Simulation summary

Compound & Symmetry & System & Method & Remark & Result & experiment \\
\hline
cubic HfSiO$_4$ & F$\bar{4}$3m, #216 & - & PBE & doubtful & calculated direct gap E$_g$,dir 4.757 eV & - \\
orthorhombic Zr$_3$MoTi$_4$Si$_8$ & Pmm2, #25 & - & MACE-MPA-0 (machine-learned potential) & without LO-TO splitting & highest optical phonon frequency at Γ 368 cm^-1 & - \\
hexagonal MnVN$_2$Br$_2$ & P$\bar{6}$m2, #187 & +1.5% (0001) biaxial strain & rev-vdW-DF2 & - & strain perpendicular to the (0001) plane -1.273 % & - \\
cubic MnPtAs & F$\bar{4}$3m, #216 & at the lattice parameters of MnPtSb & r2SCAN & - & calculated VBM–CBM gap 0.00 eV & - \\
NiAs-type CrSb & P63/mmc & - & LDA & - & DOS within ~0.2 eV of E$_F$ 0.546 states/eV per atom; average v$_F$ 4.684 10⁵ m/s; spin polarization around the Fermi energy 36.72 %; max. atomic spin moment m$_s$ 3.199 Bohr magnetons & ordered moment = 2.7 μB (for Cr, 298 K, neutron diffraction) \\
tetragonal In$_3$Al$_2$P$_5$ & I$\bar{4}$m2, #119 & -1% (001) biaxial strain & GFN1-xTB (tight binding) & - & elastic strain energy 1.229 meV per atom; average of the two in-plane principal stresses (tension taken as positive) -0.814 GPa & - \\
HfZr2Ti3N6 & C2/m & -0.5% biaxial strain in the (001) plane & r2SCAN & - & calculated VBM–CBM gap 0.00 eV & - \\
tetragonal PbSnTi$_2$O$_6$ & P4/mmm, #123 & - & SevenNet-0 (machine-learned potential) & - & average volume per atom 12.4 Å3/atom & - \\